- Bi$_3$AuBa$_2$ (space group Pmm2): r²SCAN+rVV10 electron occupation of the 6p subshell per bismuth atom 3.9, occupied Bi 6p band center relative to the Fermi level -2.41 eV
- Li15Pd4 (space group I-43d): r²SCAN electron occupation of the 4d subshell per palladium atom 9.7, occupied Pd 4d band center relative to the Fermi level -2.60 eV